DFT results

crystal; case; functional; remark; initial-state O 1s binding-energy shift (relative to its element's mean in the defect-free film) [eV]; initial-state O 1s binding-energy shift (relative to the same atom without the defect) [eV]
amorphous InGaZnO4 of low density (5.24 g/cm³); "O atom (bonded to 1 Ga and 2 Zn; 3.89 Å from the defect) at an O vacancy (charge 0; the missing O was bonded to 1 In and 3 Zn; nearest metals Zn at 1.8 Å, In at 1.9 Å, Zn at 2.3 Å and Zn at 2.7 Å)"; r2SCAN; "not checked against measurements; a learned potential made the glass; with the core hole its sign may differ"; -0.25; -0.01